Simulation summary

Within r2SCAN, AuP (Imma, No. 74) is found to have a rms displacement along one axis at 298 K (Au) of 0.125 Å and a rms displacement along one axis at 298 K (P) of 0.101 Å.
zinc-blende magnesium telluride (for T = 300 K) was studied in r²SCAN+rVV10, where its cubic forces at classical thermal displacements percent of harmonic equals 23, its four phonon percent of heat carrying phonons scattering equals 19 and its tunnelling percent of conductivity equals 1.
CuSeO4·H2O (P-1) was studied in r2SCAN, where its rms displacement at 298 K (Se, a) equals 0.080 Å, its rms displacement at 298 K (Se, b) equals 0.089 Å, its rms displacement at 298 K (Se, c) equals 0.090 Å, its rms displacement at 298 K (O, a) equals 0.107 Å, its rms displacement at 298 K (O, b) equals 0.120 Å and its rms displacement at 298 K (O, c) equals 0.120 Å.
Within r²SCAN+rVV10, ordered Cs$_{0.125}$Rb$_{0.5}$K$_{0.375}$I (R$\bar{3}$m, No. 166) is found to have a highest phonon frequency of 124 cm-1, a highest longitudinal phonon frequency at gamma of 124 cm-1, a mean phonon frequency of 66 cm-1, a Debye temperature of the mean phonon frequency of 127 K, a widest phonon gap of 0 cm-1 and a zero point energy of 12.3 meV/atom.